Simulation summary

TiMo3(110) surface (Fm-3m, no. 225), 11.0 Å thick film / r²SCAN (remark: doubtful) / density of states within about 0.2 eV of the Fermi level: 0.848 states/eV per atom
hexagonal GeSb4Te7 (P-3m1), Mn substituting for Ge, 1 in 4 / r²SCAN / net spin moment of the cell: 5 μB / largest spin moment on one atom: 4.321 μB